Crystal; Case; Theory; Remark; Core-level Xe 3d5/2 binding energy (from the Fermi level, calibrated to one measured line) [eV]
bare (111)-oriented palladium surface; Xe atom (bonded to Pd of the surface) of reacted XeF2 (split into Xe (on Pd) and 2 × F (on Pd)), surface concentration Γ = 0.95 nm⁻²; RPBE ΔSCF on r2SCAN+rVV10 geometries; "its lab check passed, but had no case like this; other products may be lower"; 669.67